compound  space group  theory  result
C20H24Cl2N8Ru  I4  r²SCAN+rVV10  hydrogen 1s occupation number per atom 0.6; occupied H 1s band centre relative to the VBM -6.55 eV; chlorine 3p occupation number per atom 5.6; occupied Cl 3p band centre relative to the VBM -2.62 eV
Na3CmI6  C2  r²SCAN+rVV10  Cm 6d orbital occupancy per atom 1.9; Cm 5f orbital occupancy per atom 7.2; ε_5f − E_VBM (Cm, occupied states) -2.56 eV; iodine 5p occupation number per atom 5.5; occupied I 5p band centre relative to the VBM -1.23 eV